{"compound": "alpha-aluminium oxide", "space_group": "R-3c", "system": "Be atom occupying an Al lattice site (Be_{Al}), charge +1, spin 1, about C1 symmetry, nucleus: O with 4 Al at 1.88 to 2.02 Å, 2.45 Å from the atom with the most spin", "method": "r²SCAN on HSE06 geometries", "¹⁷O quadrupole coupling constant [MHz]": -1.18, "atomic spin population (Voronoi partitioning) [electrons]": 0.167}
{"compound": "monoclinic ZrO2", "space_group": "P21/c", "system": "Ni on Zr's site, charge 0, spin 1, about C1 symmetry, nucleus: O with 1 Ni at 1.87 Å and 2 Zr at 2.06 to 2.14 Å, 1.87 Å from the atom with the most spin", "method": "r²SCAN on HSE06 geometries", "remark": "a lower, rearranged state exists", "¹⁷O quadrupole coupling constant [MHz]": -5.54, "atomic spin population (Voronoi partitioning) [electrons]": -0.020}
{"compound": "orthorhombic hafnium dioxide (HfO2)", "space_group": "Pca2_1", "system": "H-N pair (H_{i}–N_{O}), charge +1, spin 1/2, on the O site with 3 Hf at a mean 2.10 Å, about C1 symmetry, nucleus: O with 4 Hf at 2.12 to 2.31 Å, 2.56 Å from the atom with the most spin", "method": "r²SCAN on HSE06 geometries", "remark": "this charge is never the stable one; the electron may be partly the host's own", "¹⁷O quadrupole coupling constant [MHz]": -1.01, "atomic spin population (Voronoi partitioning) [electrons]": 0.032}
{"compound": "HZO (HfZrO4)", "space_group": "Pc", "system": "Mn atom occupying a Hf lattice site (Mn_{Hf}), polar orthorhombic phase, Hf and Zr in alternate (001) planes, charge 0, spin 3/2, about C1 symmetry, nucleus: O with 1 Mn at 2.05 Å, 2 Zr at 2.15 to 2.41 Å and 1 Hf at 2.29 Å, 2.05 Å from the atom with the most spin", "method": "r²SCAN on HSE06 geometries", "¹⁷O quadrupole coupling constant [MHz]": -3.07, "atomic spin population (Voronoi partitioning) [electrons]": -0.008}
{"compound": "HfSiO4", "space_group": "I41/amd", "system": "Ti on Hf's site next to interstitial H, charge 0, spin 1/2, about C1 symmetry, nucleus: O with 1 H at 0.98 Å, 1 Si at 1.69 Å, 1 Ti at 2.28 Å and 1 Hf at 2.44 Å, 2.28 Å from the atom with the most spin", "method": "r²SCAN on HSE06 geometries", "¹⁷O quadrupole coupling constant [MHz]": -6.03, "atomic spin population (Voronoi partitioning) [electrons]": 0.006}
{"compound": "quartz (silicon dioxide)", "space_group": "P3_221", "system": "Cd atom occupying a Si lattice site (Cd_{Si}), charge -1, spin 1/2, about C1 symmetry, nucleus: O with 1 Si at 1.66 Å and 1 Cd at 2.40 Å, with the most spin", "method": "r²SCAN on HSE06 geometries", "¹⁷O quadrupole coupling constant [MHz]": -13.0, "atomic spin population (Voronoi partitioning) [electrons]": 0.792}
{"compound": "cubic magnesia (MgO)", "space_group": "Fm-3m", "system": "Ti-Na pair (Ti_{Mg}–Na_{Mg}), charge -1, spin 1, about C2v symmetry, nucleus: O with 6 Mg at 2.10 to 2.11 Å, 4.72 Å from the atom with the most spin, mean of 4 alike", "method": "r²SCAN on HSE06 geometries", "¹⁷O quadrupole coupling constant [MHz]": 0.07, "atomic spin population (Voronoi partitioning) [electrons]": 0.001}
{"compound": "Si2N2O", "space_group": "Cmc21", "system": "N on O's site next to O on N's site, charge -1, spin 1/2, about C1 symmetry, nucleus: O with 2 Si at 1.62 to 1.67 Å, part of the defect, 2.87 Å from the atom with the most spin", "method": "r²SCAN on HSE06 geometries", "remark": "this charge is never the stable one", "¹⁷O quadrupole coupling constant [MHz]": -4.84, "atomic spin population (Voronoi partitioning) [electrons]": 0.000}